Computed values

Zr$_{2}$PdPt (Amm2, No. 38) was studied in DFT (r2SCAN), where its average volume per atom equals 19.1 Å^3/atom.
Within r2SCAN+U, ZnCr$_{2}$TiO$_{6}$ (R3, No. 146) is found to have an electron effective mass for density of states calculations of 9.0 m₀, a conduction-band effective DOS at 300 K of 6.7e+20 cm⁻³, an E(next same-spin CB) − E(lowest CB) of 0.00 eV, a spin splitting between the conduction band edges of 0.01 eV, a hole effective mass of 5.6 m₀ and a DOS effective mass m*$_{DOS}$ (holes) of 5.8 m₀.
CaEuV$_{2}$O$_{8}$ (I$\bar{4}$m2, No. 119) was studied in DFT (r2SCAN), where its average volume per atom equals 13.9 Å^3/atom.
bichromate of potash (K$_{2}$Cr$_{2}$O$_{7}$) (C2/c, No. 15) was studied in DFT (r2SCAN), where its energy separation between the two highest valence bands equals 0.00 eV.